PdIrCe2Ge4 (Amm2) by r2SCAN → mean Bader charge (Ce) 1.56 e, mean Bader charge (Ir) -1.27 e, mean Bader charge (Pd) -0.88 e, mean Bader charge (Ge) -0.24 e
Rb2SrPuBr8 (P-1) by r2SCAN+U → mean Bader charge (Rb) 0.86 e, mean Bader charge (Sr) 1.62 e, mean Bader charge (Pu) 2.11 e, mean Bader charge (Br) -0.68 e
In3Pd4Sr2Sb (P-4m2) by r2SCAN → mean Bader charge (Sr) 1.44 e, mean Bader charge (Pd) -0.88 e, mean Bader charge (In) 0.27 e, mean Bader charge (Sb) -0.18 e
Ru2Gd5 (C2/c) by r2SCAN → mean Bader charge (Gd) 0.97 e, mean Bader charge (Ru) -2.42 e
Zr2CaH7 (I4mm) by r2SCAN → mean Bader charge (Ca) 1.45 e, mean Bader charge (Zr) 1.76 e, mean Bader charge (H) -0.71 e
Nb4Cr3Ru (Pmmm) by r2SCAN → mean Bader charge (Nb) 0.57 e, mean Bader charge (Cr) -0.29 e, mean Bader charge (Ru) -1.40 e
C14H10IN (Cc) by r2SCAN+rVV10 → mean Bader charge (C) 0.04 e, mean Bader charge (H) 0.06 e, mean Bader charge (N) -1.34 e, mean Bader charge (I) 0.21 e
ordered MnCoNiIn0.5Ga0.5 (P-4m2) by r2SCAN → mean Bader charge (Mn) 0.56 e, mean Bader charge (Co) -0.29 e, mean Bader charge (Ni) -0.50 e, mean Bader charge (In) 0.25 e, mean Bader charge (Ga) 0.21 e
LaLiS2 (P21/c) by r2SCAN → mean Bader charge (Li) 0.88 e, mean Bader charge (La) 1.94 e, mean Bader charge (S) -1.41 e
AgNi2Ti2 (P4/mbm) by r2SCAN → mean Bader charge (Ti) 1.40 e, mean Bader charge (Ni) -1.12 e, mean Bader charge (Ag) -0.57 e
Pu2CrCs2Se6 (C2/m) by r2SCAN+rVV10 → mean Bader charge (Cs) 0.80 e, mean Bader charge (Cr) 1.29 e, mean Bader charge (Pu) 1.78 e, mean Bader charge (Se) -1.07 e
IrBa3Cl2 (C2/m) by r2SCAN+rVV10 → mean Bader charge (Ba) 1.24 e, mean Bader charge (Ir) -1.94 e, mean Bader charge (Cl) -0.88 e
ZnAuIrMg (Pmmm) by r2SCAN → mean Bader charge (Mg) 1.63 e, mean Bader charge (Ir) -1.10 e, mean Bader charge (Au) -0.96 e, mean Bader charge (Zn) 0.43 e
Ca3Mg2In4 (C2/m) by r2SCAN → mean Bader charge (Ca) 1.31 e, mean Bader charge (Mg) 1.23 e, mean Bader charge (In) -1.59 e
TiCrBr6 (C2/c) by r2SCAN+U+rVV10 → mean Bader charge (Cr) 1.49 e, mean Bader charge (Ti) 1.80 e, mean Bader charge (Br) -0.55 e
CaCoIn6 (P4/mmm) by r2SCAN → mean Bader charge (Ca) 1.39 e, mean Bader charge (Co) -0.46 e, mean Bader charge (In) -0.15 e
SnAl4Zn3Sr2 (P-4m2) by r2SCAN → mean Bader charge (Sr) 1.33 e, mean Bader charge (Zn) -1.12 e, mean Bader charge (Al) 0.51 e, mean Bader charge (Sn) -1.32 e
Sc4SeS4 (C2/m) by r2SCAN → mean Bader charge (Sc) 1.74 e, mean Bader charge (Se) -1.43 e, mean Bader charge (S) -1.39 e
Ni3NbP2 (Pm) by r2SCAN → mean Bader charge (Nb) 1.33 e, mean Bader charge (Ni) 0.10 e, mean Bader charge (P) -0.81 e
CoCeGe3 (I4mm) by r2SCAN → mean Bader charge (Ce) 1.50 e, mean Bader charge (Co) -0.46 e, mean Bader charge (Ge) -0.35 e
Zn2CoZr6 (P-62m) by r2SCAN → mean Bader charge (Zr) 0.80 e, mean Bader charge (Co) -1.99 e, mean Bader charge (Zn) -1.39 e
MgLa2N2I2 (I4/mmm) by r2SCAN+rVV10 → mean Bader charge (La) 1.83 e, mean Bader charge (Mg) 1.68 e, mean Bader charge (N) -1.93 e, mean Bader charge (I) -0.74 e
Pd2PaLiAs2 (P-3m1) by r2SCAN → mean Bader charge (Li) 0.86 e, mean Bader charge (Pa) 1.81 e, mean Bader charge (Pd) -0.50 e, mean Bader charge (As) -0.84 e
PtRh9W2 (P4/mmm) by r2SCAN → mean Bader charge (W) 1.15 e, mean Bader charge (Rh) -0.21 e, mean Bader charge (Pt) -0.39 e
Ru2Sm2O7 pyrochlore by r2SCAN → mean Bader charge (Sm) 2.22 e, mean Bader charge (Ru) 1.89 e, mean Bader charge (O) -1.18 e
CaAu6Zn4 (P-6m2) by r2SCAN → mean Bader charge (Ca) 1.48 e, mean Bader charge (Au) -0.57 e, mean Bader charge (Zn) 0.49 e
PdBiAgSe3 (P212121) by r2SCAN+rVV10 → mean Bader charge (Ag) 0.32 e, mean Bader charge (Bi) 1.07 e, mean Bader charge (Pd) 0.12 e, mean Bader charge (Se) -0.51 e
Au4Sr3 (R-3) by r2SCAN → mean Bader charge (Sr) 1.41 e, mean Bader charge (Au) -1.05 e
GaNi4Yb (Cmmm) by r2SCAN → mean Bader charge (Yb) 1.48 e, mean Bader charge (Ni) -0.39 e, mean Bader charge (Ga) 0.07 e
CsCeTeS (P-6m2) by r2SCAN+rVV10 → mean Bader charge (Cs) 0.77 e, mean Bader charge (Ce) 1.79 e, mean Bader charge (Te) -1.20 e, mean Bader charge (S) -1.36 e
GaCa3P (Pnma) by r2SCAN+rVV10 → mean Bader charge (Ca) 1.35 e, mean Bader charge (Ga) -1.89 e, mean Bader charge (P) -2.15 e
SnZnRhNi (F-43m) by r2SCAN → mean Bader charge (Ni) -0.18 e, mean Bader charge (Rh) -0.81 e, mean Bader charge (Zn) 0.42 e, mean Bader charge (Sn) 0.57 e